We ran DFT-r2SCAN on EuGaBS4 (space group P2) and found that its volumetric mass density is 4.15 g/cc, its energy relative to competing phases is 136 meV per atom and its crystal binding energy relative to isolated atoms is 4.36 eV/atom.

When Sr5I2O12 (space group R-3) (ISPIN = 1) is calculated with DFT-PBE, the volumetric mass density is 5.13 g/cc and the crystal binding energy relative to isolated atoms is 4.35 eV/atom.